First-principles data

| compound | space group | system | functional | result |
|---|---|---|---|---|
| SbCl5 | P6_3/mmc | (11-21) surface plane | r²SCAN+rVV10 | surface energy 0.1 J/m2 |
| β-Na2S2 | - | - | r²SCAN+rVV10 | net moment 0.0 μB/atom |